1. Ag₄TiTe₄ [I4̄2m, tetragonal], (110) in-plane biaxial strain of -4.5%, no out-of-plane cell relaxation: r2SCAN one-third of the trace of the high-frequency dielectric tensor 10.24, static refractive index n(0) averaged over directions 3.200
2. NbWV₂Ge₂ [P4mm, tetragonal]: PBEsol mean atomic volume 15 Å^3/atom
3. Ni₅PdB₆ [Cm, monoclinic]: PBEsol ΔE_f -0.1 eV per atom
4. AuPbBi [P3m1]: PBEsol mean atomic volume 28 Å^3/atom
5. InGa₂AlSbP₃ [Pm, monoclinic]: r2SCAN density 4.364 g/cc, mean NN distance 2.420 Å, unit-cell parameter a 6.638 Å, length of lattice vector b 4.041 Å, c 7.036 Å, lattice angle β of the conventional cell 90.04 deg
6. Ga₅P₃Sb₂ [R3m, rhombohedral]: PBEsol mean atomic volume 23 Å^3/atom
7. CaCdAl₈O₁₄ [C2, monoclinic]: r2SCAN mean atomic volume 12 Å^3/atom
8. MoIn [P2₁/m, monoclinic]: PBEsol mean atomic volume 18 Å^3/atom
9. ZnInGaHfN4 [Pm]: PBEsol K_0 151 GPa
10. K₂GaScO₄ [P2/m, monoclinic]: MACE-MPA-0 (machine-learned potential) lowest optical-branch frequency at the BZ center (negative for an imaginary mode) 97.83 cm-1
11. K3NbO4 [I4/mmm]: HSE06 ΔE_f -1.8 eV per atom
12. K₂NbF₄ [I4/mmm, tetragonal]: r2SCAN-L mean atomic volume 17 Å^3/atom